Computed values

At the LDA level, wurtzite GaN with Sc on 41.7% of the cation sites ((0001) film at 0% biaxial strain, one quasi-random Ga28Sc20N48 cell) (remark: not checked against measurements) shows a clamped static relative permittivity perpendicular to the c axis of 11.19 and a static relative permittivity ε_r along c at constant strain of 14.26.
At the r2SCAN+rVV10 with PBEsol's Born charges and ε∞ level, perovskite SrTiO3 with 4 Ca for Sr in 8 formula units (one quasi-random cell, (001) film at -1% biaxial strain, space group Pm, pseudocubic axes a ≤ b, single domain at 0 K and fixed strain) (remark: this method missed its lab check; the perovskite cell's tilts and polarity may come from its cation order; for one orientation of the dopants; seems to include a switch that may be irreversible; the cell is polar, so this may be a frozen ferroelectric's response; r2SCAN+rVV10 missed a lab check of how strain shifts anatase's soft mode; omits the quantum motion that keeps real SrTiO3 non-polar) shows an out-of-plane induced polarization at 1 MV/cm (softer sense) of 53.73 μC cm⁻² and an energy-storage density W at 1 MV/cm normal to the film in the softer sense of 2.51 J/cm³.
At the scalar-relativistic ωB97M-V level, the Co–Sn pair (neutral atoms, isolated) (most stable electronic state found within the spin-unrestricted approach) (remark: unlike r2SCAN's) shows a N_α − N_β at R = 0.5 Å of 1, a N_α − N_β at R = 0.7 Å of 1 and a N_α − N_β at R = 1.2 Å of 3.
According to PBE0-D3(BJ)//ωB97X-D3(BJ), gaseous SbH2(iPr) (name: dihydrido(isopropyl)antimony) (remark: not checked against measurements; the ion is at best metastable) has an adiabatic EA of -0.57 eV and a VDE of the anion of 0.55 eV.
At the r2SCAN+rVV10//rev-vdW-DF2 level, CH2C(C)O* + O* -> CHC(C)O* + OH* on Mo (111) (remark: not checked against measurements) shows a surface reaction energy ΔE, each adsorbate in its own cell of 0.44 eV.
At the ωB97X-D3(BJ) level, gaseous IrFCl⁺ (quintet, cation of: chlorofluoroiridium) shows an Ir–F distance of 1.832 Å, an Ir–Cl distance of 2.136 Å and a Cl-Ir-F bond angle of 180 deg.
At the B3LYP-D4/C-PCM level, the second transition state in the aqueous cleavage of the Si-O bond of SiF3-OSi(NH2)3 (a cluster model of silicon oxynitride) by acid hydrolysis with H3O⁺ (3 further explicit waters, etchant at 1 mol/L, associative path; at this point: H transfer) shows a d(Si–O) for the bond to the leaving group of 1.654 Å and an imag. freq. (abs. value) of 459 cm^-1.
At the r2SCAN ΔSCF on r2SCAN+rVV10 geometries level, a C atom (in CH3; bonded to 3 H, and to Zn of the surface) of reacted InMe3 (split into C2H6In (on O) and CH3 (on Zn)) on hydroxylated wurtzite ZnO(0001) with a bridging OH density of 5.6 × 10¹⁴ cm⁻² (adsorbate coverage of 0.92 per nm²) (remark: its lab check passed, but had no case like this; the slab has an unscreened polarization field; the slab's own field lowers the top's lines by roughly 0.2 eV against the substrate's; other products may be lower) shows a C 1s binding energy (referenced to the vacuum level of the adsorbate-free surface, calibrated to one measured line) of 286.13 eV.